Computed values

AlCo2Ni (P21/m), constrained to the IrCo2Ni lattice | r2SCAN | near-Fermi-level density of states (DOS, window half-width ≈ 0.2 eV): 0.636 states/eV per atom | DOS spin polarization near E_F: -44.60 % | max. atomic spin moment m_s: 1.753 μB
BaSrZr2O6 (Amm2), -3% biaxial strain in the (010) plane | PBE | calculated E_g^dir: 3.339 eV
BaCaF4 (R-3m) | revPBE+D3(BJ) | B_0: 59 GPa
SbI3, sheet, +1.6% biaxial strain in its plane | PBEsol (remark: without LO-TO splitting) | highest-frequency Γ mode without LO–TO splitting: 177 cm-1
Ba4HfSnNb2O12 (P4/mmm) | PBEsol | ρ_calc: 7.295 g/cm³ | average nearest-neighbor distance: 2.219 Å | lattice parameter along the a axis: 5.803 Å | c-axis length: 8.275 Å | mean Nb-site bond distance (CN = 6): 2.051 Å
HfW3C2 (P63/mmc) | PBEsol | average volume per atom: 13.2 Å^3/atom
AgIn2Sn2 (Fmm2) | TPSS | near-Fermi-level density of states (DOS, window half-width ≈ 0.2 eV): 0.470 states/eV per atom
KInP2S7 (C2), +3% biaxial strain in the (010) plane, other dimensions held | PBEsol | effective mass of electrons: 1.14 m0
Ge4S3SeTe4 (P3m1), constrained to the Sn4S3SeTe4 lattice | rev-vdW-DF2 | average nearest-neighbor distance: 2.742 Å | mean Ge-site bond distance (CN = 6): 2.867 Å
TaNbO5 (Pm), (010)-plane biaxial strain: +2.4% | HSE06@PBE | calculated E_g: 3.93 eV
AlGaZnO4 (R3m) | PET-MAD-S 1.6+D3(BJ) (machine-learned potential) | lowest q = 0 optical phonon frequency ν_opt (minus sign if imaginary): 109.2 cm-1
alpha-Si3N4 (P31c) | PBE | effective mass of electrons: 0.70 m0 [measured: Si3N4 (amorphous): electron mass = 0.5 m_e (film, approximate value)]